orthorhombic Zn2MgS3 [Fdd2, no. 43] was studied in HSE, where its calculated bandgap equals 3.71 eV.
monoclinic Rh2PaY [P2_1/m, no. 11] was studied in r²SCAN, where its surface energy of the most stable facet and termination equals 1.16 J m-2 and its electron work function for the energetically most favorable surface orientation and termination equals 3.14 eV.